Cu$_2$HfAs$_2$ (P-3m1), neutral interstitial Li atom (Li$_{i}$), 30-atom supercell, referenced to the pure elements
functional: r2SCAN meta-GGA
energy of formation: -0.28 eV

Ti$_3$Te$_2$ (I4/mmm), neutral Te-on-Ti antisite (TeTi) (9-fold site), supercell size: 45 atoms, chemical potential limit: Ti-rich
functional: PET-MAD-S 1.6 (machine-learned potential)
remark: doubtful: it includes the strain energy of another functional's geometry
energy of formation: 2.52 eV

Ti2Ru3IrAl2 (P4/mmm), neutral Ti-on-Ru antisite (next to 8 Ti), 32-atom cell, from the pure elements
functional: HSE06 hybrid DFT
remark: doubtful: it includes the strain energy of another functional's geometry
energy of formation: 2.74 eV

Sc$_2$InN$_3$ (P4/mmm), neutral Sc-site vacancy (VSc) (site 2 of 3), 48-atom supercell, referenced to the pure elements
functional: HSE06 hybrid DFT
remark: doubtful: it includes the strain energy of another functional's geometry
energy of formation: 11.18 eV

Ni5GeSi (P4/mmm), neutral Si-on-Ge antisite, 28-atom cell, from the pure elements
functional: HSE06 hybrid DFT
remark: doubtful: it includes the strain energy of another functional's geometry
energy of formation: -0.53 eV

Sr$_4$GeS$_5$ (I4), neutral S-site vacancy (VS) (5-fold site), 40-atom supercell, referenced to the pure elements
functional: HSE06 hybrid DFT
energy of formation: 3.73 eV

Au$_4$FBr$_3$ (Cmm2), neutral F-site vacancy (VF), 32-atom supercell, referenced to the pure elements
functional: TM
remark: doubtful: it includes the strain energy of another functional's geometry
energy of formation: 2.87 eV

W$_2$Mo$_3$AlN$_6$ (P3m1), neutral W-on-Al antisite (WAl), 48-atom supercell, referenced to the pure elements
functional: PET-OMAD-S (machine-learned potential)
energy of formation: 2.57 eV

SrMg3SnN4 (Cm), neutral N vacancy (site 4 of 4), 27-atom cell, from the pure elements
functional: MS0
remark: doubtful: it includes the strain energy of another functional's geometry
energy of formation: 2.55 eV

TaMo$_3$ (P4/mmm), neutral Mo-site vacancy (VMo) (next to 4 Mo and 4 Ta), supercell size: 32 atoms, chemical potential limit: Ta-rich
functional: r²SCAN+D3(BJ)-ATM+SOC
remark: doubtful: it includes the strain energy of another functional's geometry
energy of formation: 3.79 eV

Cs2NaScH6 (Fm-3m), neutral Na-on-Sc antisite, 40-atom cell, from the pure elements
functional: SCAN
remark: doubtful: it includes the strain energy of another functional's geometry
energy of formation: 6.16 eV

MgAc$_2$O$_4$ (I4/mmm), neutral Ac-site vacancy (VAc), 35-atom supercell, referenced to the pure elements
functional: DFT (PBEsol)
energy of formation: 10.82 eV

K$_2$NbRuO$_6$ (Fm-3m), neutral O-site vacancy (VO), 30-atom supercell, referenced to the pure elements
functional: DFT (PBEsol)
energy of formation: 3.53 eV

NbW$_5$Mo$_2$ (C2/m), neutral Nb-on-W antisite (NbW) (next to 2 Nb and 6 W), 24-atom supercell, referenced to the pure elements
functional: DFT (PBEsol)
energy of formation: -0.17 eV

Sr$_2$AuZn$_4$Sn$_3$ (P-4m2), neutral Sn-site vacancy (VSn) (4-fold site), 30-atom supercell, referenced to the pure elements
functional: r²SCAN+SOC
remark: doubtful: it includes the strain energy of another functional's geometry
energy of formation: 1.33 eV

Nb$_3$Mo$_3$Al$_2$C$_4$ (P3m1), neutral Al-site vacancy (VAl) (next to 6 Al and 6 Mo), 48-atom supercell, referenced to the pure elements
functional: DFT (PBEsol)
energy of formation: 1.88 eV